Calculated properties

hybrid DFT (HSE06) predicts that interstitial Ir in wurtzite GaN (space group P63mc) (charge 0, spin 1/2, about Cs symmetry, nucleus: Ga with 4 N at 1.91 to 2.06 Å and 1 Ir at 2.43 Å, 2.43 Å from the atom with the most spin, mean of 2 alike) (remark: the isotropic part lacks core polarization) has a smallest-magnitude principal value of the ⁶⁹Ga hyperfine tensor of -92.3 MHz, an intermediate-magnitude principal value of the ⁶⁹Ga hyperfine tensor of -105 MHz and a gallium-69 hyperfine parameter along the principal axis of strongest coupling of -109 MHz.